Calculated properties

formula	case	method	remark	transition level above valence band of 4H-SiC (+2/0) [eV]
O vacancy near the SiO2/4H-SiC(1-100) interface	at a depth of 5.5 Å in amorphous SiO2 from interface 2, 2-fold coordinated by Si	TASK	one site in one model; the same calculation in HSE06 missed its lab check	0.34